Pca2_1 Hf0.5Zr0.5O2 (101) slab in vacuum (8 cation layers), polar axis c, Hf and Zr in alternate planes, bare; r2SCAN+rVV10 (remark: not checked against measurements; it may have no barrier to the lower form; only metastable); vacuum level (VL) offset of the +P face with respect to the −P face -2.12 eV
Pca2_1 ZrO2 (001) slab in vacuum (2 cation layers), polar axis c, with 2 H2O taken up on each face per 27 Å² cell; HSE06 on r2SCAN+rVV10 geometries (remark: not checked against measurements; it may have no barrier to the lower form; sensitive to the arrangement of H; only metastable); vacuum level (VL) offset of the +P face with respect to the −P face -0.32 eV